m-HfO2, interstitial Ag atom, charge +2, spin 1/2, about Ci symmetry, nucleus: Ag with 4 O at 2.07 Å and 2 Hf at 2.59 Å, part of the defect and with the most spin; r2SCAN on HSE06 geometries; spin-up minus spin-down electron count in the atom's Voronoi cell 0.379 electrons